Computed values

| Formula | Symmetry | Case | Theory | Remark | Result |
|---|---|---|---|---|---|
| Fe2CoGe | F-43m | - | r²SCAN | - | volumetric mass density 8.78 g/cm^3; E_hull (compound itself excluded from the hull) 48 meV/atom; cohesive energy per atom 4.57 eV/atom; electronic DOS g(E_F) 0.68 per eV per atom |
| monoclinic LaNb3O9 | P21/m, No. 11 | - | r²SCAN | - | lattice thermal conductivity along the most conductive direction at 300 K (BTE, r2SCAN) 2.06 W/mK |
| tetragonal K3Ta(O2)4 | I-42m, No. 121 | (213) facet | r²SCAN | may be polar | surface energy σ 0.5 J m-2 |
| L12 Pt3Ag | Pm-3m, No. 221 | - | r²SCAN | - | RMS Fermi velocity v_F,rms 5.39 10⁵ m/s; a-axis plasma energy ħω_p 6.48 eV; plasma frequency along the b axis 6.48 eV; plasma frequency for light polarized along c 6.48 eV |
| monoclinic Mg2GaSbN4 | Pc, No. 7 | - | r²SCAN | - | electronic contribution to the dielectric constant from r2SCAN 5.07 |
| tetragonal ordered BeSn0.5Si0.5As2 | I-4, No. 82 | - | r²SCAN | - | modulus of rigidity (G) 53 GPa; elastic modulus (E) 129 GPa |
| CdZn4O5 | Cmc21 | - | r²SCAN | - | formation enthalpy -1.5 eV/atom |
| orthorhombic ordered ZnSe0.75S0.25 | Pmn21, No. 31 | - | r2SCAN+rVV10 | - | volume per atom 22 Å³ per atom |
| hexagonal Mg2IrAl | P63/mmc, No. 194 | - | r²SCAN | - | formation enthalpy -0.6 eV/atom |
| monoclinic Li2SnSe3 | Cc, No. 9 | - | r2SCAN+rVV10 | - | max. AOFM for longitudinal acoustic waves 39.80 10⁻¹⁵ s³/kg; largest Brillouin scattering figure of merit n⁷p²/ρv 474 10⁻⁹ m² s/kg; mean refractive index change per unit pressure 22.93 10⁻³ per GPa; highest photoelastic stress coefficient 23.6 per TPa |
| monoclinic Fe4OF6 | C2/c, No. 15 | - | r2SCAN+U | - | volume per atom 12 Å³ per atom |
| monoclinic HgIn4Te3 | C2/m, No. 12 | - | r²SCAN | - | bulk modulus K 23 GPa |